formula	symmetry	case	functional	remark	result
iridium monosilicide	Pnma	paired Ir and Si vacancies	DFT (r2SCAN)	not checked against measurements; the perfect crystal would probably distort at 0 K; a lower path may exist; the crystal distorts easily, so it may depend on the cell	migration volume along b -4.2 Å³; Vineyard prefactor for migration along b 86 THz; absolute value of the imaginary vibrational frequency of the transition state for the hop along b 1.9 THz
gaseous Ru(C2H4)⁻	-	doublet, anion of: (ethylene)ruthenium	ωB97M-V//ωB97X-D3(BJ)	spin-contaminated	electronic spin-state splitting E_quartet − E_doublet 0.20 eV
InGaZnO4 in a low-density amorphous state at 5.24 g/cm³	-	Zn atom (bonded to 4 O; 3.01 Å from the defect) at interstitial H (charge -1; as H on metal; nearest metals In at 1.8 Å, In at 1.9 Å, Zn at 2.8 Å, Zn at 3.0 Å and Zn at 3.3 Å)	HSE06 on r2SCAN geometries	such values missed their lab check; a learned potential made the glass; usually not the lowest form at this charge; includes a lasting rearrangement of the glass	⁶⁷Zn quadrupole coupling C_Q (eQV_zz/h) -46.4 MHz
thermal ALD of Rh on Rh(111) from RhF6, then CH3CH2I, then H2	-	doses: 10 Pa for 2 s then 100 Pa for 10 s then 100 Pa for 10 s, with 5 s purges	a mean-field microkinetic model on RPBE//rev-vdW-DF2 (worse than guessing on published processes)	this model missed its lab check; saturation is unsure, as dense layers rebuild the surface; etching; that may be false, as this functional puts deposition too far uphill; etching may be this functional's error	net growth per cycle (GPC) of Rh at 300 °C -0.88 atoms/nm²; net growth per cycle (GPC) of Rh at 400 °C -1.4 atoms/nm²